Simulation summary

Formula & Case & Method & Remark & Binding energy versus interstitial H 3.8 Å into amorphous HfO$_2$, positive if bound, n-type limit with E$_F$ at the a-HfO$_2$ CBM [eV] \\
\hline
an O vacancy with added H near the interface of amorphous HfO2 on amorphous SiO2 & 2.7 Å into the amorphous HfO2 from interface 1 & HSE06 hybrid DFT & one site in one model; includes a wider rearrangement of the stack; not checked against measurements & 0.54 \\